Simulation summary

| crystal | space group | system | method | remark | result |
|---|---|---|---|---|---|
| cubic O3W | - | (001) biaxial strain, ε = +0.8% | DFT-r2SCAN | - | strain energy 3.490 meV per atom; mean biaxial stress (tension positive) 5.388 GPa |
| ordered Ge0.5Si0.5O2 | Cmmm, #65 | (100) biaxial strain, ε = -1% | RPBE | - | strain energy 3.666 meV per atom; mean biaxial stress (tension positive) -6.479 GPa |
| rutile GeO2 | P4_2/mnm, #136 | (001) biaxial strain, ε = +3% | DFT-r2SCAN | - | strain energy 18.30 meV per atom; mean biaxial stress (tension positive) 10.18 GPa |
| full-Heusler Ga2IrLi | - | (001) biaxial strain, ε = +3% | DFT-PBEsol | doubtful | strain energy 6.111 meV per atom |
| gallium aluminum oxide GaAlO3 | R32, #155 | biaxially strained by -3.6% in the (11-20) plane, cell otherwise fixed | MACE-MPA-0 (machine-learned potential) | - | strain energy 41.90 meV per atom; mean biaxial stress (tension positive) -21.68 GPa |
| Sr2HfTiO6 | Pmm2 | +3% biaxial strain in the (001) plane, other dimensions held | MACE-MPA-0 (machine-learned potential) | - | strain energy 26.61 meV per atom; mean biaxial stress (tension positive) 9.809 GPa |
| Na3PaF8 | I4/mmm | +2.4% uniaxial strain along [001] | DFT-PBEsol | - | strain energy 1.930 meV per atom; stress along the uniaxial loading direction (positive for tension) 1.909 GPa |
| S3Sb2 | R-3m, #166 | (0001) biaxial strain, ε = -0.5% | r²SCAN0+D4 | doubtful: it includes the strain energy of another functional's geometry | strain energy -0.263 meV per atom |
| monoclinic O2Zr | - | (001) biaxial strain, ε = -1.5% | rigid-ion Morse (force field) | - | strain energy 9.039 meV per atom; mean biaxial stress (tension positive) -7.967 GPa |
| Ag3In3SnSb | Pm | +1.2% biaxial strain in the (010) plane | DFT-PBE | - | strain energy 0.617 meV per atom; mean biaxial stress (tension positive) 0.424 GPa |
| W2S3Se | - | sheet, +1.5% uniaxial strain along a shortest lattice vector, other dimensions held | DFT-PBEsol | - | strain energy 2.786 meV per atom; uniaxial stress as force per unit width (positive for tension) 2.095 N/m |
| GeSiTi | Fdd2, #43 | +0.5% uniaxial deformation along [010] | MACE-MPA-0 (machine-learned potential) | - | strain energy 0.339 meV per atom; stress along the uniaxial loading direction (positive for tension) 1.432 GPa |
| Sr2ZrTiO6 | P4/mcc | +2% biaxial strain in the (001) plane | DFT-PBEsol | - | strain energy 9.035 meV per atom; mean biaxial stress (tension positive) 5.763 GPa |
| SSeSn | P-3m1, #164 | (0001) biaxial strain, ε = -0.8% | PET-OMat-S+D3(BJ) (machine-learned potential) | - | strain energy 1.202 meV per atom; mean biaxial stress (tension positive) -1.050 GPa |
| Cd2SSe2Zn | Cm, #8 | (100) biaxial strain, ε = +2% | SevenNet-0 (machine-learned potential) | - | strain energy 4.149 meV per atom; mean biaxial stress (tension positive) 1.263 GPa |
| Cd8SSe4Te3 | P3m1 | +1% biaxial strain in the (0001) plane, other dimensions held | Stillinger-Weber (force field) | - | strain energy 2.116 meV per atom; mean biaxial stress (tension positive) 1.133 GPa |
| ordered In0.75Ga0.25N | P3m1, #156 | +0.8% uniaxial deformation along [0001] | PET-OMat-S (machine-learned potential) | - | strain energy 0.566 meV per atom; stress along the uniaxial loading direction (positive for tension) 1.567 GPa |
| ordered CdS0.5Te0.5 | P3m1, #156 | uniaxial strain ∥ [11-20]: +1%, transverse dimensions constant | DFT-PBEsol | - | strain energy 0.528 meV per atom; stress along the uniaxial loading direction (positive for tension) 0.640 GPa |
| ordered Ag2Sb0.5As0.5 | P4mm, #99 | +1.5% uniaxial deformation along [100] | PET-OMat-S (machine-learned potential) | - | strain energy 0.557 meV per atom; stress along the uniaxial loading direction (positive for tension) 0.614 GPa |
| bcc Fe | Im-3m, #229 | uniaxial strain ∥ [001]: -3.6%, transverse dimensions constant | EAM (force field) | - | strain energy 11.46 meV per atom; stress along the uniaxial loading direction (positive for tension) -8.549 GPa |
| intermetallic AgIn | Pm, #6 | biaxially strained by +1.6% in the (001) plane, cell otherwise fixed | SevenNet-l3i5 (machine-learned potential) | - | strain energy 3.764 meV per atom; mean biaxial stress (tension positive) 1.651 GPa |
| GaSSeTl | P-6m2, #187 | -2% uniaxial deformation along [1-100] | PET-OMAD-S+D3(BJ) (machine-learned potential) | - | strain energy 1.906 meV per atom; stress along the uniaxial loading direction (positive for tension) -1.278 GPa |
| Bi2InSbTe6 | R3m | +2.4% biaxial strain in the (0001) plane, other dimensions held | PBE+D3(BJ) | - | strain energy 10.17 meV per atom; mean biaxial stress (tension positive) 2.016 GPa |
| CGe3Si3Sn | Pmm2, #25 | biaxially strained by -3.6% in the (001) plane, cell otherwise fixed | DFT-r2SCAN | doubtful | strain energy 35.40 meV per atom |